Relaxed structures from a DFT study of Fe on Mg's site in MgZnO2 (Pmc21)

They can include metastable forms and reference structures, such as a clean host or a free molecule. Learned potentials proposed many of the starting structures, and made any amorphous part.

A periodic cell (FeMg15O32Zn16, atomic moments summing to 3.8 μB), relaxed in r2SCAN with forces of up to 0.20 eV/Å left:
64
Lattice="-6.5291 5.614 5.1527 -6.5291 5.614 -5.1527 -6.5291 -5.614 5.1527" pbc="T T T"
Mg -9.784 4.662 -2.579
Mg -6.522 4.665 -2.569
O -8.154 3.756 -1.99
O -4.893 3.752 -1.985
O -9.798 6.532 -1.972
Mg -9.77 0.945 -0.013
Mg -3.284 0.945 -0.01
Fe -13.039 0.994 0.029
Mg -6.528 0.955 -0.005
Zn -4.897 3.746 0.005
Zn -11.42 3.784 -0.014
Zn -8.153 3.751 0.001
Mg -9.793 6.581 0
Zn -11.432 9.364 0
O -11.366 1.905 0.571
O -8.154 1.866 0.584
O -4.902 1.863 0.587
O -13.058 4.705 0.601
O -9.782 4.71 0.597
O -6.525 4.696 0.618
O -11.425 7.482 0.588
O -13.09 10.279 0.614
Mg -9.793 -0.956 2.575
Mg -6.531 -0.955 2.571
Zn -14.692 1.873 2.61
Zn -11.429 1.863 2.574
Zn -8.162 1.87 2.572
Zn -4.899 1.87 2.575
Mg -13.055 4.66 2.573
Mg -9.789 4.661 2.567
Mg -6.522 4.663 2.595
Zn -14.68 7.486 2.575
Zn -11.422 7.483 2.579
O -8.16 -1.858 3.17
O -4.891 -1.852 3.153
O -13.058 0.921 3.194
O -9.795 0.918 3.173
O -6.53 0.918 3.176
O -11.421 3.748 3.151
O -14.688 3.761 3.171
O -8.161 3.752 3.156
O -4.89 3.751 3.166
O -16.311 6.532 3.171
O -13.053 6.531 3.177
O -9.786 6.533 3.174
Mg -9.793 0.945 5.145
Mg -6.526 0.964 5.148
Zn -11.431 3.748 5.14
Zn -8.184 3.726 5.142
Zn -8.152 -1.874 5.158
Mg -13.059 0.954 5.166
Zn -14.692 3.748 5.16
O -8.166 1.848 5.739
O -14.69 1.866 5.75
O -11.419 1.866 5.719
O -8.207 -3.758 5.773
O -9.785 -0.924 5.752
O -16.327 4.694 5.756
O -13.057 4.698 5.753
O -9.799 4.692 5.755
Mg -9.792 -0.956 7.723
Zn -14.679 1.873 7.742
Zn -11.394 1.886 7.705
O -13.018 0.938 8.3

A periodic cell (FeMg15O32Zn16, charge +2, atomic moments summing to 3.8 μB), relaxed in r2SCAN:
64
Lattice="-6.5291 5.614 5.1527 -6.5291 5.614 -5.1527 -6.5291 -5.614 5.1527" pbc="T T T"
Mg -9.794 4.655 -2.574
Mg -6.526 4.656 -2.57
O -8.156 3.754 -1.995
O -4.897 3.754 -1.995
O -9.788 6.539 -1.983
Mg -9.781 0.947 -0.007
Mg -3.27 0.948 -0.005
Mg -6.526 0.97 0.008
Zn -8.154 3.749 -0.007
Zn -4.899 3.749 -0.007
Zn -11.433 3.781 -0.006
Mg -13.056 6.58 0.004
Mg -9.796 6.569 0.001
Zn -11.38 9.339 -0.019
O -11.492 1.837 0.571
O -8.172 1.877 0.593
O -4.88 1.877 0.592
O -13.057 4.694 0.609
O -9.799 4.682 0.595
O -6.527 4.704 0.605
O -11.424 7.486 0.593
O -13.054 10.375 0.566
Mg -9.789 -0.958 2.58
Mg -6.526 -0.952 2.567
Zn -14.687 1.868 2.626
Zn -11.424 1.869 2.626
Zn -8.155 1.873 2.577
Zn -4.897 1.872 2.575
Mg -6.526 4.638 2.573
Mg -13.056 4.666 2.59
Mg -9.791 4.657 2.573
Zn -14.684 7.484 2.583
Zn -11.427 7.484 2.583
O -8.152 -1.869 3.174
O -4.901 -1.87 3.175
O -13.054 0.919 3.169
O -9.794 0.927 3.169
O -6.526 0.925 3.178
O -14.689 3.742 3.156
O -11.422 3.743 3.156
O -8.158 3.755 3.168
O -4.894 3.754 3.166
O -16.326 6.533 3.177
O -13.055 6.541 3.185
O -9.782 6.535 3.178
Fe -6.524 -4.659 5.14
Zn -8.149 -1.842 5.146
Mg -13.055 0.959 5.145
Zn -8.196 3.73 5.138
Zn -14.683 3.751 5.149
Zn -11.428 3.751 5.15
Mg -9.785 0.957 5.155
O -8.088 -3.781 5.729
O -9.782 -0.932 5.745
O -14.684 1.862 5.74
O -11.426 1.862 5.74
O -8.156 1.875 5.746
O -13.056 4.699 5.747
O -16.319 4.698 5.757
O -9.793 4.698 5.756
Mg -9.789 -0.958 7.723
Zn -14.728 1.896 7.702
Zn -11.386 1.893 7.706
O -13.053 0.925 8.395

A periodic cell (FeMg15O32Zn16, charge -2, atomic moments summing to 2.6 μB), relaxed in r2SCAN with forces of up to 0.18 eV/Å left:
64
Lattice="-6.5291 5.614 5.1527 -6.5291 5.614 -5.1527 -6.5291 -5.614 5.1527" pbc="T T T"
Mg -6.513 4.665 -2.556
O -8.152 3.756 -1.989
O -4.877 3.753 -1.978
O -9.769 6.525 -1.973
Mg -3.226 0.929 -0.011
Mg -9.825 0.967 -0.01
Mg -6.528 0.961 -0.011
Zn -11.448 3.728 0.006
Zn -8.155 3.743 0.004
Zn -4.88 3.747 0.011
Mg -9.768 6.548 -0.003
Zn -11.288 9.317 -0.05
O -4.879 1.848 0.561
O -11.44 1.871 0.572
O -8.166 1.855 0.571
O -9.786 4.689 0.602
O -6.523 4.673 0.632
O -13.035 4.774 0.6
O -11.385 7.456 0.577
O -12.892 10.144 0.639
Zn -11.465 1.846 2.526
Zn -4.869 1.851 2.548
Mg -3.256 -0.958 2.57
Mg -9.791 -0.939 2.57
Mg -6.512 -0.942 2.562
Zn -14.649 1.844 2.571
Zn -8.167 1.864 2.564
Mg -9.797 4.649 2.569
Mg -13.052 4.671 2.561
Mg -6.519 4.652 2.613
Zn -14.684 7.489 2.553
Zn -11.422 7.487 2.571
O -8.152 -1.836 3.13
O -11.436 3.743 3.144
O -8.167 3.74 3.146
O -4.856 3.742 3.123
O -4.891 -1.843 3.167
O -9.806 0.928 3.173
O -6.517 0.929 3.166
O -14.674 3.75 3.153
O -16.304 6.532 3.175
O -13.057 6.535 3.175
O -9.806 6.521 3.166
O -13.043 0.904 3.27
Zn -8.137 -1.742 5.111
Mg -9.794 1.015 5.14
Mg -6.522 1.02 5.137
Zn -14.67 3.739 5.146
Zn -11.463 3.721 5.131
Mg -13.048 0.942 5.232
Zn -8.162 3.87 5.151
Fe -6.901 -4.907 5.359
O -8.248 -3.567 5.739
O -9.799 -0.852 5.741
O -8.159 1.932 5.711
O -13.06 4.712 5.75
O -14.691 1.864 5.752
O -11.425 1.869 5.77
O -16.271 4.719 5.758
O -9.88 4.678 5.765
Mg -9.765 -0.942 7.702
Zn -14.679 1.861 7.77
Zn -11.439 1.867 7.789
O -13.056 0.91 8.278

A periodic cell (FeMg15O32Zn16, charge -2, atomic moments summing to 3.8 μB), relaxed in r2SCAN:
64
Lattice="-6.5291 5.614 5.1527 -6.5291 5.614 -5.1527 -6.5291 -5.614 5.1527" pbc="T T T"
Mg -9.786 4.662 -2.575
Mg -6.519 4.655 -2.558
O -8.156 3.753 -1.995
O -4.885 3.751 -1.991
O -9.788 6.527 -1.967
Mg -9.806 0.96 -0.006
Mg -6.533 0.961 -0.005
Mg -3.269 0.961 -0.008
Zn -8.159 3.75 0
Zn -11.427 3.755 -0.008
Zn -4.891 3.752 0.002
Mg -9.782 6.567 0
Zn -11.379 9.342 -0.02
Fe -13.152 0.89 0.077
O -11.418 1.883 0.587
O -8.166 1.861 0.576
O -4.9 1.863 0.576
O -13.046 4.725 0.611
O -9.787 4.706 0.607
O -6.525 4.703 0.608
O -11.412 7.466 0.579
O -13.024 10.239 0.619
Mg -6.521 -0.953 2.568
Mg -9.79 -0.95 2.574
Zn -14.683 1.871 2.594
Zn -11.429 1.866 2.57
Zn -8.161 1.861 2.569
Zn -4.893 1.861 2.569
Mg -13.051 4.665 2.577
Mg -9.789 4.658 2.572
Mg -6.524 4.652 2.577
Zn -14.689 7.479 2.573
Zn -11.423 7.48 2.572
O -8.155 -1.852 3.148
O -4.884 3.75 3.146
O -4.89 -1.853 3.152
O -13.056 0.908 3.198
O -9.793 0.913 3.184
O -6.526 0.912 3.18
O -8.158 3.75 3.154
O -14.685 3.762 3.158
O -11.421 3.758 3.16
O -16.318 6.527 3.182
O -13.055 6.53 3.182
O -9.792 6.525 3.181
Zn -8.149 -1.812 5.136
Mg -9.796 0.969 5.15
Mg -6.523 0.969 5.147
Zn -8.17 3.745 5.143
Mg -13.051 0.96 5.168
Zn -14.683 3.755 5.152
Zn -11.42 3.755 5.152
O -8.207 -3.682 5.748
O -14.687 1.868 5.732
O -11.421 1.873 5.739
O -8.159 1.862 5.731
O -9.796 -0.893 5.756
O -16.312 4.711 5.761
O -13.051 4.712 5.756
O -9.783 4.715 5.763
Mg -9.785 -0.948 7.72
Zn -14.686 1.866 7.733
Zn -11.429 1.864 7.744
O -13.056 0.905 8.305

A periodic cell (FeMg15O32Zn16, charge +1, atomic moments summing to 4.8 μB), relaxed in r2SCAN with forces of up to 0.14 eV/Å left:
64
Lattice="-6.5291 5.614 5.1527 -6.5291 5.614 -5.1527 -6.5291 -5.614 5.1527" pbc="T T T"
Mg -9.794 4.658 -2.57
Mg -6.527 4.66 -2.569
O -8.156 3.758 -1.999
O -4.896 3.759 -2
O -9.786 6.535 -1.981
Mg -9.785 0.951 -0.005
Mg -6.526 0.97 0.006
Mg -3.267 0.95 -0.005
Zn -11.434 3.775 -0.007
Zn -8.153 3.753 -0.006
Zn -4.899 3.752 -0.007
Mg -13.056 6.577 0.003
Mg -9.794 6.571 -0.002
Zn -11.385 9.347 -0.013
O -11.485 1.833 0.569
O -8.171 1.871 0.587
O -4.882 1.871 0.587
O -13.056 4.7 0.614
O -9.8 4.691 0.596
O -6.526 4.712 0.611
O -11.425 7.485 0.591
O -13.055 10.372 0.571
Mg -9.787 -0.956 2.582
Mg -6.526 -0.951 2.567
Zn -14.685 1.867 2.612
Zn -11.423 1.867 2.612
Zn -8.153 1.87 2.576
Zn -4.899 1.87 2.576
Mg -6.527 4.642 2.574
Mg -13.055 4.663 2.589
Mg -9.791 4.656 2.569
Zn -14.684 7.481 2.585
Zn -11.426 7.482 2.585
O -8.151 -1.867 3.168
O -4.9 -1.866 3.169
O -13.054 0.914 3.171
O -9.793 0.921 3.172
O -6.526 0.916 3.183
O -14.689 3.747 3.155
O -11.421 3.747 3.155
O -8.157 3.76 3.167
O -4.895 3.76 3.167
O -16.327 6.526 3.181
O -13.055 6.532 3.186
O -9.784 6.527 3.181
Fe -6.525 -4.667 5.143
Zn -8.149 -1.839 5.145
Mg -13.056 0.959 5.141
Zn -8.197 3.734 5.141
Mg -9.786 0.957 5.151
Zn -14.684 3.751 5.151
Zn -11.427 3.751 5.151
O -8.095 -3.781 5.72
O -9.783 -0.923 5.749
O -14.684 1.859 5.741
O -11.427 1.858 5.741
O -8.156 1.872 5.744
O -13.056 4.704 5.749
O -16.319 4.704 5.762
O -9.793 4.704 5.762
Mg -9.79 -0.959 7.722
Zn -14.719 1.885 7.713
Zn -11.39 1.886 7.712
O -13.055 0.924 8.398

A periodic cell (FeMg39O80Zn40, atomic moments summing to 3.9 μB), relaxed in r2SCAN:
160
Lattice="13.0582 0 0 6.5291 5.614 -10.3053 6.5291 11.228 5.1527" pbc="T T T"
Mg 6.522 4.659 -7.729
Mg 9.794 4.654 -7.726
Mg 13.058 4.657 -7.728
Mg 16.323 4.656 -7.727
Zn 8.16 7.485 -7.719
Zn 11.422 7.484 -7.729
Zn 14.686 7.481 -7.726
Zn 17.945 7.477 -7.696
Mg 9.795 10.272 -7.727
Mg 13.058 10.269 -7.725
Mg 16.322 10.269 -7.723
Mg 19.587 10.273 -7.721
O 6.533 6.532 -7.123
O 9.789 6.528 -7.127
O 13.053 6.529 -7.127
O 16.312 6.525 -7.115
O 11.425 9.364 -7.136
O 14.69 9.363 -7.135
O 17.956 9.364 -7.135
O 21.219 9.366 -7.138
O 13.057 12.142 -7.121
O 16.321 12.142 -7.12
O 19.586 12.145 -7.121
O 22.851 12.144 -7.121
Zn 4.9 3.746 -5.151
Zn 8.165 3.747 -5.15
Zn 11.428 3.745 -5.152
Zn 14.696 3.751 -5.157
Mg 9.794 6.567 -5.151
Mg 13.057 6.567 -5.154
Zn 24.467 14.959 -5.153
Mg 6.531 6.567 -5.146
Mg 16.318 6.566 -5.145
Zn 8.156 9.356 -5.143
Zn 11.423 9.357 -5.144
Zn 14.686 9.358 -5.143
Zn 17.949 9.359 -5.142
Mg 13.057 12.183 -5.147
Mg 16.321 12.183 -5.146
Mg 19.585 12.181 -5.147
Mg 22.848 12.176 -5.146
Zn 14.688 14.972 -5.149
Zn 17.948 14.969 -5.146
Zn 21.211 14.967 -5.146
O 8.163 7.472 -4.563
O 11.426 7.472 -4.566
O 14.687 7.474 -4.563
O 17.954 7.473 -4.567
O 11.421 13.081 -4.56
O 14.69 13.09 -4.557
O 17.954 13.087 -4.557
O 21.217 13.085 -4.558
O 6.532 4.696 -4.545
O 9.797 4.695 -4.545
O 13.06 4.695 -4.55
O 16.327 4.695 -4.545
O 9.789 10.305 -4.545
O 13.056 10.31 -4.545
O 16.319 10.31 -4.541
O 19.584 10.308 -4.544
O 13.039 15.899 -4.548
O 16.316 15.93 -4.546
O 19.579 15.924 -4.549
O 22.843 15.918 -4.547
Zn 4.907 1.869 -2.573
Zn 8.17 1.867 -2.569
Zn 11.434 1.864 -2.566
Zn 14.709 1.881 -2.584
Mg 6.533 4.657 -2.572
Mg 9.798 4.655 -2.571
Mg 13.06 4.658 -2.578
Mg 16.33 4.665 -2.575
Zn 8.161 7.486 -2.573
Zn 11.422 7.484 -2.577
Zn 14.684 7.487 -2.575
Zn 17.954 7.49 -2.575
Mg 9.796 10.269 -2.572
Mg 13.058 10.271 -2.572
Mg 16.323 10.273 -2.568
Mg 19.59 10.272 -2.571
Zn 11.434 13.095 -2.568
Zn 14.696 13.097 -2.565
Zn 17.963 13.092 -2.565
Zn 21.226 13.092 -2.564
O 8.165 3.75 -1.985
O 11.432 3.747 -1.983
O 4.9 3.752 -1.986
O 14.697 3.761 -1.992
O 6.527 6.532 -1.974
O 9.792 6.529 -1.971
O 13.054 6.529 -1.971
O 16.321 6.538 -1.973
O 8.163 9.366 -1.982
O 11.428 9.364 -1.984
O 14.69 9.367 -1.983
O 17.957 9.369 -1.984
O 9.802 12.141 -1.971
O 13.065 12.143 -1.967
O 16.328 12.146 -1.964
O 19.593 12.141 -1.962
O 11.424 14.978 -1.985
O 14.687 14.986 -1.989
O 17.956 14.979 -1.989
O 21.219 14.979 -1.992
Mg 9.795 0.945 0.005
Mg 3.274 0.954 -0.009
Mg 6.533 0.956 0.003
Fe 13.072 0.983 0.034
Zn 4.902 3.747 0.004
Zn 8.168 3.745 0.005
Zn 11.432 3.751 0.002
Zn 14.701 3.767 -0.007
Mg 6.532 6.568 0
Mg 9.796 6.568 0.003
Mg 13.057 6.569 0.001
Mg 16.328 6.576 0
Zn 8.166 9.356 0.009
Zn 11.431 9.356 0.006
Zn 14.695 9.356 0.006
Zn 17.963 9.359 0.008
Mg 9.801 12.182 0
Mg 13.064 12.182 0.005
Mg 16.327 12.183 0.009
Mg 19.596 12.183 0.013
O 1.662 1.887 0.587
O 4.9 1.86 0.586
O 8.166 1.858 0.588
O 11.406 1.869 0.619
O 3.273 4.706 0.606
O 6.535 4.695 0.607
O 9.799 4.696 0.61
O 13.063 4.692 0.61
O 8.164 7.471 0.592
O 11.428 7.472 0.592
O 14.691 7.471 0.59
O 17.96 7.475 0.589
O 9.799 10.309 0.604
O 13.063 10.308 0.607
O 16.326 10.309 0.604
O 19.594 10.309 0.611
O 11.432 13.09 0.59
O 14.695 13.092 0.593
O 17.96 13.091 0.593
O 21.231 13.096 0.583
Zn 4.897 7.48 2.578
Zn 8.16 7.481 2.582
Zn 11.423 7.481 2.582
Zn 14.69 7.482 2.581
Mg 6.534 10.269 2.586
Mg 9.793 10.269 2.574
Mg 13.058 10.268 2.579
Mg 16.325 10.267 2.574
O 8.164 9.364 3.171
O 11.424 9.366 3.169
O 14.691 9.366 3.168
O 17.956 9.365 3.165
O 9.802 12.143 3.176
O 13.066 12.141 3.183
O 16.332 12.138 3.187
O 19.61 12.149 3.158

A periodic cell (FeMg39O80Zn40, charge +1, atomic moments summing to 4.8 μB), relaxed in r2SCAN:
160
Lattice="13.0582 0 0 6.5291 5.614 -10.3053 6.5291 11.228 5.1527" pbc="T T T"
Mg 16.32 4.65 -7.719
Mg 6.529 4.655 -7.701
Mg 9.797 4.652 -7.719
Mg 13.058 4.655 -7.725
Zn 8.159 7.483 -7.671
Zn 11.429 7.49 -7.72
Zn 14.681 7.489 -7.719
Zn 17.95 7.483 -7.67
Mg 9.798 10.275 -7.718
Mg 13.057 10.276 -7.724
Mg 16.316 10.276 -7.718
Mg 19.586 10.28 -7.713
O 6.526 6.527 -7.122
O 9.788 6.53 -7.133
O 13.055 6.528 -7.124
O 16.323 6.529 -7.132
O 11.427 9.368 -7.135
O 14.687 9.367 -7.135
O 17.952 9.362 -7.148
O 21.219 9.362 -7.149
O 13.056 12.149 -7.117
O 16.316 12.147 -7.118
O 19.585 12.149 -7.121
O 22.854 12.147 -7.118
Zn 8.164 3.739 -5.15
Zn 11.431 3.745 -5.157
Zn 14.686 3.745 -5.156
Mg 13.056 6.569 -5.15
Zn 14.734 14.954 -5.158
Zn 24.446 14.952 -5.157
Zn 4.892 3.739 -5.149
Mg 6.527 6.564 -5.136
Mg 9.797 6.566 -5.149
Mg 16.315 6.566 -5.149
Zn 8.161 9.359 -5.144
Zn 11.424 9.357 -5.142
Zn 14.684 9.357 -5.143
Zn 17.946 9.359 -5.144
Mg 13.059 12.18 -5.146
Mg 16.322 12.184 -5.145
Mg 19.588 12.187 -5.148
Mg 22.854 12.184 -5.145
Zn 17.962 14.97 -5.142
Zn 21.213 14.969 -5.145
O 6.528 4.688 -4.554
O 9.798 4.69 -4.552
O 16.317 4.69 -4.55
O 8.162 7.471 -4.573
O 11.425 7.472 -4.563
O 14.687 7.472 -4.563
O 17.95 7.472 -4.573
O 19.584 10.308 -4.56
O 11.434 13.098 -4.555
O 14.685 13.099 -4.556
O 17.954 13.091 -4.56
O 21.223 13.091 -4.561
O 13.06 15.98 -4.564
O 13.058 4.693 -4.545
O 9.792 10.311 -4.547
O 13.055 10.312 -4.541
O 16.318 10.312 -4.547
O 16.32 15.93 -4.538
O 19.588 15.928 -4.542
O 22.857 15.927 -4.539
Zn 4.903 1.867 -2.569
Zn 8.159 1.867 -2.569
Zn 11.389 1.887 -2.595
Zn 14.724 1.888 -2.595
Mg 6.528 4.651 -2.578
Mg 9.791 4.66 -2.578
Mg 13.057 4.664 -2.578
Mg 16.324 4.659 -2.577
Zn 8.158 7.483 -2.578
Zn 11.422 7.486 -2.572
Zn 14.684 7.485 -2.572
Zn 17.948 7.482 -2.578
Mg 9.794 10.266 -2.572
Mg 13.059 10.268 -2.567
Mg 16.323 10.266 -2.572
Mg 19.588 10.264 -2.587
Zn 11.433 13.088 -2.56
Zn 14.694 13.088 -2.561
Zn 17.961 13.09 -2.573
Zn 21.226 13.09 -2.573
O 4.893 3.749 -1.985
O 8.164 3.749 -1.986
O 11.429 3.744 -1.976
O 14.685 3.744 -1.976
O 6.525 6.526 -1.981
O 9.79 6.526 -1.971
O 13.054 6.526 -1.966
O 16.318 6.526 -1.971
O 8.159 9.363 -1.988
O 11.426 9.364 -1.982
O 14.691 9.364 -1.982
O 17.958 9.363 -1.988
O 9.797 12.141 -1.97
O 13.063 12.142 -1.964
O 16.328 12.142 -1.971
O 19.592 12.137 -1.982
O 11.429 14.979 -1.994
O 14.688 14.98 -1.995
O 17.957 14.975 -1.987
O 21.218 14.974 -1.987
Mg 3.274 0.945 0.004
Mg 9.785 0.943 0.005
Fe 13.058 0.947 0.002
Mg 6.53 0.959 0.01
Zn 4.904 3.747 0.003
Zn 8.159 3.747 0.002
Zn 11.429 3.777 0.002
Zn 14.691 3.777 0.002
Mg 6.53 6.572 -0.006
Mg 9.794 6.571 0.003
Mg 13.058 6.577 0.007
Mg 16.323 6.571 0.003
Zn 8.168 9.357 0
Zn 11.432 9.355 0.008
Zn 14.695 9.355 0.008
Zn 17.96 9.357 0
Mg 9.796 12.177 0
Mg 13.061 12.177 0.01
Mg 16.326 12.177 -0.001
Mg 19.59 12.176 -0.021
O 1.576 1.833 0.581
O 11.482 1.833 0.581
O 4.887 1.862 0.592
O 8.173 1.862 0.593
O 3.261 4.686 0.609
O 6.531 4.699 0.605
O 9.801 4.686 0.609
O 13.059 4.69 0.615
O 8.161 7.476 0.592
O 11.425 7.472 0.599
O 14.693 7.471 0.598
O 17.957 7.475 0.592
O 9.796 10.309 0.608
O 13.062 10.306 0.615
O 16.33 10.308 0.608
O 19.592 10.318 0.615
O 11.425 13.085 0.594
O 14.698 13.086 0.595
O 17.967 13.082 0.595
O 21.212 13.081 0.595
Zn 4.896 7.479 2.579
Zn 8.157 7.48 2.578
Zn 11.422 7.487 2.588
Zn 14.69 7.487 2.588
Mg 6.529 10.253 2.571
Mg 9.796 10.27 2.574
Mg 13.058 10.27 2.587
Mg 16.322 10.268 2.574
O 8.158 9.374 3.175
O 11.422 9.372 3.175
O 14.695 9.371 3.174
O 17.96 9.373 3.176
O 9.783 12.144 3.192
O 13.059 12.146 3.19
O 16.334 12.142 3.193
O 19.586 12.149 3.251

A periodic cell (FeMg15O32Zn16, charge +1, net moment 5 μB), relaxed in HSE06 with forces of up to 0.11 eV/Å left:
64
Lattice="-6.5291 5.614 5.1527 -6.5291 5.614 -5.1527 -6.5291 -5.614 5.1527" pbc="T T T"
Mg -9.794 4.66 -2.572
Mg -6.525 4.655 -2.561
O -8.157 3.757 -1.997
O -4.895 3.756 -1.997
O -9.789 6.538 -1.982
Mg -9.773 0.948 -0.004
Mg -3.28 0.948 -0.004
Mg -6.526 0.966 0.004
Zn -8.155 3.749 -0.007
Zn -4.898 3.75 -0.006
Zn -11.429 3.778 -0.008
Mg -13.055 6.574 0.002
Mg -9.795 6.569 -0.001
Zn -11.384 9.342 -0.01
O -11.481 1.828 0.567
O -8.165 1.872 0.591
O -4.887 1.873 0.591
O -13.055 4.694 0.608
O -9.797 4.689 0.595
O -6.527 4.709 0.603
O -11.425 7.484 0.593
O -13.056 10.382 0.575
Mg -9.787 -0.954 2.58
Mg -6.526 -0.949 2.567
Zn -14.691 1.872 2.618
Zn -11.419 1.872 2.618
Zn -8.153 1.874 2.577
Zn -4.899 1.874 2.577
Mg -6.526 4.638 2.565
Mg -13.055 4.665 2.586
Mg -9.791 4.658 2.569
Zn -14.683 7.483 2.584
Zn -11.427 7.482 2.585
O -8.152 -1.867 3.169
O -4.9 -1.867 3.17
O -13.056 0.917 3.162
O -9.792 0.924 3.171
O -6.526 0.92 3.179
O -14.69 3.748 3.158
O -11.421 3.748 3.158
O -8.156 3.762 3.171
O -4.896 3.761 3.172
O -16.326 6.531 3.18
O -13.055 6.535 3.183
O -9.783 6.531 3.18
Fe -6.526 -4.657 5.145
Zn -8.152 -1.836 5.144
Mg -13.055 0.958 5.139
Zn -8.198 3.727 5.142
Mg -9.787 0.955 5.152
Zn -14.682 3.749 5.151
Zn -11.428 3.75 5.151
O -8.101 -3.786 5.72
O -9.783 -0.925 5.748
O -14.683 1.859 5.743
O -11.427 1.86 5.743
O -8.156 1.87 5.746
O -13.055 4.7 5.747
O -16.319 4.7 5.758
O -9.791 4.7 5.758
Mg -9.791 -0.956 7.722
Zn -14.721 1.889 7.71
Zn -11.388 1.889 7.71
O -13.055 0.919 8.401

A periodic cell (FeMg15O32Zn16, net moment 4 μB), relaxed in HSE06:
64
Lattice="-6.5291 5.614 5.1527 -6.5291 5.614 -5.1527 -6.5291 -5.614 5.1527" pbc="T T T"
Mg -9.789 4.665 -2.577
Mg -6.527 4.662 -2.568
O -8.161 3.753 -1.986
O -4.893 3.753 -1.987
O -9.794 6.535 -1.969
Mg -3.273 0.949 -0.006
Fe -13.042 0.974 0.024
Mg -9.776 0.95 -0.008
Mg -6.525 0.955 -0.003
Zn -8.158 3.748 0.002
Zn -4.896 3.744 0.002
Zn -11.418 3.77 -0.009
Mg -9.79 6.574 0.003
Zn -11.427 9.359 0
O -11.379 1.893 0.585
O -8.153 1.864 0.585
O -4.898 1.862 0.588
O -13.058 4.696 0.6
O -9.786 4.704 0.602
O -6.526 4.694 0.605
O -11.424 7.476 0.589
O -13.076 10.269 0.616
Mg -9.793 -0.952 2.577
Mg -6.528 -0.953 2.575
Zn -14.69 1.873 2.598
Zn -11.421 1.872 2.582
Zn -8.158 1.869 2.572
Zn -4.895 1.869 2.576
Mg -13.056 4.663 2.575
Mg -9.791 4.664 2.573
Mg -6.524 4.662 2.583
Zn -14.683 7.487 2.573
Zn -11.422 7.486 2.576
O -8.16 -1.86 3.165
O -4.892 -1.854 3.159
O -13.052 0.924 3.184
O -9.79 0.921 3.175
O -6.527 0.92 3.178
O -14.688 3.759 3.166
O -11.423 3.756 3.16
O -8.161 3.752 3.158
O -4.893 3.751 3.166
O -16.314 6.534 3.174
O -13.053 6.535 3.176
O -9.787 6.537 3.175
Mg -9.792 0.951 5.149
Zn -11.428 3.749 5.148
Zn -8.176 3.736 5.145
Zn -8.16 -1.867 5.152
Mg -13.054 0.955 5.163
Mg -6.528 0.958 5.152
Zn -14.69 3.751 5.153
O -14.688 1.869 5.735
O -11.418 1.868 5.73
O -8.163 1.856 5.738
O -8.198 -3.745 5.765
O -9.793 -0.919 5.753
O -16.325 4.696 5.755
O -13.058 4.698 5.755
O -9.797 4.695 5.754
Mg -9.792 -0.953 7.726
Zn -14.684 1.874 7.728
Zn -11.405 1.881 7.717
O -13.04 0.931 8.285

A periodic cell (FeMg15O32Zn16, charge -2, net moment 2 μB), relaxed in HSE06 with forces of up to 0.11 eV/Å left:
64
Lattice="-6.5291 5.614 5.1527 -6.5291 5.614 -5.1527 -6.5291 -5.614 5.1527" pbc="T T T"
Mg -9.788 4.656 -2.578
Mg -6.509 4.659 -2.545
O -8.154 3.758 -1.983
O -4.872 3.751 -1.97
O -9.774 6.527 -1.973
Mg -3.222 0.923 -0.01
Mg -9.819 0.964 -0.004
Mg -6.521 0.96 -0.007
Zn -11.445 3.728 0.007
Zn -8.158 3.732 0.007
Zn -4.867 3.743 0.014
Mg -9.772 6.544 -0.002
Zn -11.31 9.322 -0.044
O -8.159 1.847 0.577
O -4.873 1.847 0.567
O -11.411 1.884 0.588
O -9.782 4.688 0.604
O -6.521 4.666 0.612
O -13.038 4.761 0.6
O -11.388 7.456 0.575
O -12.899 10.166 0.653
Zn -11.458 1.857 2.533
Zn -14.687 7.496 2.549
Mg -9.789 -0.94 2.573
Mg -6.515 -0.944 2.572
Zn -14.666 1.867 2.58
Zn -8.168 1.854 2.569
Zn -4.872 1.857 2.552
Mg -13.053 4.678 2.564
Mg -9.796 4.65 2.573
Mg -6.525 4.651 2.595
Zn -11.421 7.492 2.566
O -8.154 -1.844 3.134
O -8.166 3.732 3.139
O -4.861 3.746 3.125
O -4.893 -1.849 3.17
O -13.055 0.911 3.245
O -9.809 0.926 3.178
O -6.514 0.928 3.169
O -11.439 3.75 3.151
O -14.677 3.763 3.162
O -16.309 6.542 3.177
O -13.057 6.544 3.176
O -9.809 6.524 3.162
Zn -8.142 -1.762 5.117
Mg -9.791 1.008 5.146
Mg -6.525 1.011 5.142
Zn -11.462 3.725 5.137
Zn -8.156 3.869 5.146
Mg -13.052 0.938 5.217
Zn -14.67 3.741 5.151
Fe -6.872 -4.888 5.302
O -9.796 -0.857 5.748
O -14.693 1.863 5.74
O -8.16 1.931 5.713
O -8.239 -3.588 5.751
O -11.428 1.867 5.756
O -16.277 4.711 5.758
O -13.061 4.71 5.756
O -9.882 4.672 5.771
Mg -9.769 -0.933 7.709
Zn -14.684 1.859 7.755
Zn -11.441 1.868 7.774
O -13.056 0.91 8.247
